{"formula": "YAgZnAl2", "sg": "I4mm", "xc": "HSE06", "bulk modulus K [GPa]": 85}
{"formula": "NaInS2", "sg": "R3m", "xc": "GGA-PBEsol", "bulk modulus K [GPa]": 51}
{"formula": "SrMgSn2Al", "sg": "I-4m2", "xc": "GGA-PBEsol", "bulk modulus K [GPa]": 44}
{"formula": "ordered Ba0.25Ca0.75Te", "sg": "P4/mmm", "xc": "CAM-B3LYP+SOC", "bulk modulus K [GPa]": 36}
{"formula": "ZnSiN2", "sg": "I-42d", "xc": "SevenNet-0 (machine-learned potential)", "bulk modulus K [GPa]": 196}
{"formula": "CoBi2O6", "sg": "P-31m", "xc": "HSE06", "bulk modulus K [GPa]": 121}
{"formula": "LuInAl2O6", "sg": "P-3m1", "xc": "GGA-PBEsol", "bulk modulus K [GPa]": 194}
{"formula": "TiRhIr2Al8", "sg": "P4/mmm", "xc": "GGA-PBEsol", "bulk modulus K [GPa]": 124}
{"formula": "Mg4BiSbN6", "sg": "Cm", "xc": "GGA-PBEsol", "bulk modulus K [GPa]": 113}
{"formula": "YPdZnGa2", "sg": "I-4m2", "xc": "MACE-MPA-0 (machine-learned potential)", "bulk modulus K [GPa]": 75}
{"formula": "Ru2TiMoSi4", "sg": "Pm", "xc": "MACE-MPA-0 (machine-learned potential)", "bulk modulus K [GPa]": 179}
{"formula": "Ta2NbRh9", "sg": "P-3m1", "xc": "PET-OMat-S (machine-learned potential)", "bulk modulus K [GPa]": 249}
{"formula": "Lu3RhNi2", "sg": "P4/mmm", "xc": "HSE06", "bulk modulus K [GPa]": 105}
{"formula": "Zn7Se4S2Te", "sg": "Cm", "xc": "PET-OMAD-S (machine-learned potential)", "bulk modulus K [GPa]": 63}
{"formula": "YAgSe2", "sg": "Pmm2", "xc": "GGA-PBEsol", "bulk modulus K [GPa]": 57}
{"formula": "SrMg2In3Pd2", "sg": "Cm", "xc": "GGA-PBEsol", "bulk modulus K [GPa]": 60}